Computed values

crystal; space group; case; theory; remark; result
Y₃Pd₂Sn₇; R3̄m; -; DFT-r2SCAN; -; "density 7.328 g/cm^3; mean NN distance 2.949 angstrom; a 6.179 angstrom; unit cell dimension c 26.94 angstrom; mean distance between the Sn site and its first-shell neighbors 2.989 angstrom"
BeSnSi₂As₄; I4̄; -; DFT-r2SCAN; -; "density 4.494 g/cm^3; mean NN distance 2.370 angstrom; a 5.747 angstrom; unit cell dimension c 10.82 angstrom; ⟨d_NN⟩ (Sn site, 4-fold coordination) 2.727 angstrom"
LiGaSTe; Cc; -; DFT-HSE06; -; "density 3.985 g/cm^3; mean NN distance 2.417 angstrom; a 8.442 angstrom; lattice parameter b 8.476 angstrom; unit cell dimension c 6.781 angstrom; lattice angle β of the conventional cell 125.7 degrees"
Mn₂FePb; P4/mmm; -; DFT-PBEsol; doubtful; "density 10.62 g/cm^3; a 3.973 angstrom; unit cell dimension c 3.696 angstrom; ⟨d_NN⟩ (Pb site, 12-fold coordination) 2.745 angstrom"
CuInSn; P4/nmm; -; DFT-r2SCAN; -; "density 7.679 g/cm^3; mean NN distance 2.749 angstrom"
Ba₂Pd₃O₅; Cmmm; -; DFT-PBEsol; -; "density 7.181 g/cm^3; mean NN distance 2.161 angstrom; a 4.035 angstrom; lattice parameter b 20.63 angstrom; unit cell dimension c 3.745 angstrom; ⟨d_NN⟩ (Pd site, 4-fold coordination) 2.021 angstrom"
NbW₃S₂Se₆; P6̄m2; -; rev-vdW-DF2; -; "density 8.076 g/cm^3; mean NN distance 2.519 angstrom; a 3.301 angstrom; unit cell dimension c 25.77 angstrom; ⟨d_NN⟩ (Nb site, 6-fold coordination) 2.580 angstrom"
ordered Hf₂.₅Zr₀.₅C; C2; -; DFT-r2SCAN; -; "density 11.52 g/cm^3; mean NN distance 2.270 angstrom; a 9.807 angstrom; lattice parameter b 5.626 angstrom; unit cell dimension c 6.181 angstrom; lattice angle β of the conventional cell 121.6 degrees"
ScSb₃S₂Se₂Te₂; Cm; -; r²SCAN+D3(BJ); -; "density 5.261 g/cm^3; mean NN distance 2.678 angstrom; a 19.78 angstrom; lattice parameter b 3.985 angstrom; unit cell dimension c 7.136 angstrom; lattice angle β of the conventional cell 95.05 degrees"
TiCu₃; Pm3̄m; -; DFT-r2SCAN; -; "density 7.561 g/cm^3; mean NN distance 2.646 angstrom; a 3.742 angstrom; ⟨d_NN⟩ (Cu site, 12-fold coordination) 2.646 angstrom"
Cs₃SO₄Br; P4̄3m; -; DFT-HSE06; -; "density 3.401 g/cm^3; mean NN distance 2.279 angstrom; a 6.547 angstrom; ⟨d_NN⟩ (Br site, 6-fold coordination) 3.273 angstrom"
Pd₇Cu; I4/mmm; -; DFT-PBEsol; -; "density 11.83 g/cm^3; mean NN distance 2.690 angstrom; a 3.839 angstrom; unit cell dimension c 15.40 angstrom; ⟨d_NN⟩ (Pd site, 12-fold coordination) 2.721 angstrom"
NbWCu2Al4; C222; P-4m2 order; DFT-r2SCAN; -; "density 7.282 g/cm^3; mean NN distance 2.599 angstrom"
CePdAs2; P4/nmm; -; DFT-PBEsol; -; "density 8.518 g/cm^3; mean NN distance 2.742 angstrom; a 3.975 angstrom; unit cell dimension c 9.781 angstrom; ⟨d_NN⟩ (Ce site, 12-fold coordination) 3.082 angstrom"
ZrTaNb; P3m1; -; DFT-PBEsol; -; "density 10.71 g/cm^3; mean NN distance 2.846 angstrom; a 4.704 angstrom; unit cell dimension c 2.955 angstrom; ⟨d_NN⟩ (Zr site, 14-fold coordination) 3.090 angstrom"
MnNi2Al3; P4/mmm; -; DFT-PBEsol; not the ground state; "density 5.833 g/cm^3; mean NN distance 2.488 angstrom; a 2.802 angstrom; unit cell dimension c 9.186 angstrom; ⟨d_NN⟩ (Ni site, 8-fold coordination) 2.474 angstrom"
Cd₂Sc₃AlO₈; R3̄m; -; DFT-r2SCAN; -; "density 4.909 g/cm^3; mean NN distance 2.037 angstrom; a 6.336 angstrom; unit cell dimension c 15.02 angstrom; ⟨d_NN⟩ (Cd site, 4-fold coordination) 2.186 angstrom"
NaAl₂TaO₆; R3̄; -; DFT-HSE06; -; "density 5.375 g/cm^3; mean NN distance 1.882 angstrom; a 5.136 angstrom; unit cell dimension c 14.36 angstrom; ⟨d_NN⟩ (Na site, 6-fold coordination) 2.298 angstrom"
Hf₄NbMoSe₆Te₆; P1; -; rVV10; -; "density 7.180 g/cm^3; mean NN distance 2.682 angstrom; a 7.552 angstrom; lattice parameter b 7.584 angstrom; unit cell dimension c 10.03 angstrom; ⟨d_NN⟩ (Mo site, 6-fold coordination) 2.758 angstrom"
Ta₂PdNiSi₄; Pm; -; DFT-r2SCAN; -; "density 9.088 g/cm^3; mean NN distance 2.453 angstrom; a 5.946 angstrom; lattice parameter b 2.957 angstrom; unit cell dimension c 6.645 angstrom; lattice angle β of the conventional cell 90.74 degrees"
MnFe₆Pt; Pmm2; -; DFT-r2SCAN; -; "density 9.614 g/cm^3; mean NN distance 2.485 angstrom; a 2.926 angstrom; lattice parameter b 4.200 angstrom; unit cell dimension c 8.225 angstrom; ⟨d_NN⟩ (Pt site, 8-fold coordination) 2.579 angstrom"
Mg₂Ga₂O₅; P6₃/mmc; -; DFT-r2SCAN; -; "density 4.537 g/cm^3; mean NN distance 1.946 angstrom; a 3.211 angstrom; unit cell dimension c 21.97 angstrom; mean distance between the Ga site and its first-shell neighbors 2.003 angstrom"
BiCuO₂; R3̄m; -; DFT-PBEsol; -; "density 7.412 g/cm^3; mean NN distance 1.943 angstrom; a 3.709 angstrom; unit cell dimension c 17.18 angstrom; ⟨d_NN⟩ (Bi site, 6-fold coordination) 2.394 angstrom"
LaBi₂; Cmce; -; DFT-PBEsol; -; "density 9.694 g/cm^3; mean NN distance 3.193 angstrom; a 6.552 angstrom; lattice parameter b 6.451 angstrom; unit cell dimension c 18.05 angstrom; shortest distance between bismuth and a neighbouring atom 3.086 angstrom"
Hf₃NbFe₄; P4/mmm; -; DFT-PBEsol; -; "density 12.15 g/cm^3; mean NN distance 2.651 angstrom; a 3.073 angstrom; unit cell dimension c 12.32 angstrom; ⟨d_NN⟩ (Nb site, 8-fold coordination) 2.619 angstrom"
YScAu₂Pb₂; P3m1; -; DFT-r2SCAN; -; "density 10.92 g/cm^3; mean NN distance 2.874 angstrom; a 4.686 angstrom; unit cell dimension c 7.533 angstrom; mean distance between the Pb site and its first-shell neighbors 3.069 angstrom"
TiAlBr₆; R3̄; -; DFT-r2SCAN; -; "density 4.415 g/cm^3; mean NN distance 2.532 angstrom; a 6.441 angstrom; unit cell dimension c 17.41 angstrom; ⟨d_NN⟩ (Al site, 6-fold coordination) 2.523 angstrom"
BaTaCoO₆; P312; -; DFT-PBEsol; -; "density 6.111 g/cm^3; mean NN distance 1.955 angstrom; a 5.117 angstrom; unit cell dimension c 5.671 angstrom; ⟨d_NN⟩ (Co site, 6-fold coordination) 1.851 angstrom"
Au₂In₃Sb₂; Fmm2; -; DFT-PBEsol; -; "density 10.20 g/cm^3; mean NN distance 2.926 angstrom; a 4.458 angstrom; lattice parameter b 4.944 angstrom; unit cell dimension c 29.01 angstrom; mean distance between the Sb site and its first-shell neighbors 3.311 angstrom"
HfRuRhIn; P4/nmm; -; DFT-r2SCAN; -; "density 12.50 g/cm^3; mean NN distance 2.767 angstrom"
Ta₄CoW₅; P4/mmm; -; DFT-r2SCAN; -; "density 17.46 g/cm^3; mean NN distance 2.743 angstrom; a 3.208 angstrom; unit cell dimension c 15.73 angstrom; ⟨d_NN⟩ (Co site, 8-fold coordination) 2.660 angstrom"
ZrIr₇; Fm3̄m; uniaxially strained by +1% along [110]; DFT-r2SCAN; -; "density 19.95 g/cm^3; mean NN distance 2.758 angstrom; shortest Zr–neighbor distance in the first coordination shell 2.758 angstrom; maximum first-shell Zr–neighbour separation r_max 2.788 angstrom; mean lateral strain ε_lat -0.237 %"